Calculated properties

1. ZrNCl, 2D slab, uniaxial strain of +0.75% in the sheet plane, transverse to the shortest primitive vector: PBEsol energy relative to the unstrained cell 0.327 meV/atom, uniaxial stress, positive in tension 0.949 N/m
2. ordered Ga0.5Al0.5P (space group P3m1), +2.4% (11-20) biaxial strain: GFN1-xTB (tight binding) energy relative to the unstrained cell 10.94 meV/atom, mean in-plane stress, positive in tension 3.249 GPa
3. SrKCO3F (space group P-6m2), +1% (11-20) biaxial strain: PET-MAD-S 1.6 (machine-learned potential) energy relative to the unstrained cell 1.007 meV/atom, mean in-plane stress, positive in tension 0.977 GPa
4. ordered Al0.25In0.5Ga0.25As (space group P-42m), uniaxial [001] strain of +1.6%, laterally clamped: PBEsol energy relative to the unstrained cell 1.773 meV/atom, uniaxial stress, positive in tension 1.450 GPa
5. Ba2PCl (space group R-3m), +1.6% uniaxial strain parallel to [11-20]: PBEsol energy relative to the unstrained cell 1.145 meV/atom, uniaxial stress, positive in tension 0.714 GPa
6. ZnTe, uniaxial [110] strain of +3%, laterally clamped: bond-order (force field) energy relative to the unstrained cell 6.174 meV/atom, uniaxial stress, positive in tension 2.273 GPa
7. GaBS2 (space group P-6m2), -1.2% (0001) biaxial strain: LDA energy relative to the unstrained cell 4.006 meV/atom, mean in-plane stress, positive in tension -2.964 GPa
8. Sn2TiS3Se3, 2D slab, uniaxial Δa/a0 = -1%, with a the shortest lattice vector: PBEsol energy relative to the unstrained cell 0.736 meV/atom, uniaxial stress, positive in tension -0.560 N/m